Calculated properties

| compound | symmetry | method | mh* (harmonic average over directions) [m_e] |
|---|---|---|---|
| K2Hg3Ge2S8 | C2 | r²SCAN+D3(BJ) | 0.792 |